2H-molybdenum disulfide, defect pair of fluorine replacing sulfur and niobium replacing molybdenum, 2H polytype, at the measured lattice, charge 0 by r2SCAN (remark: such values missed their lab check, which had only other elements) => initial-state chemical shift of the sulfur 2p binding energy for one atom 2.4 Å from the centre of the defect, referenced to the perfect lattice -0.22 eV, mean initial-state Mo 3d binding energy shift of 2 atoms at 2.5 Å from the defect centre, relative to the pristine crystal 0.25 eV, mean initial-state S 2p binding energy shift of 2 atoms at 2.6 Å from the defect centre, relative to the pristine crystal -0.27 eV, mean initial-state S 2p binding energy shift of 2 atoms at 3.3 Å from the defect centre, relative to the pristine crystal -0.23 eV, mean initial-state Mo 3d binding energy shift of 2 atoms at 3.4 Å from the defect centre, relative to the pristine crystal -0.07 eV, mean initial-state S 2p binding energy shift of 2 atoms at 3.4 Å from the defect centre, relative to the pristine crystal 0.04 eV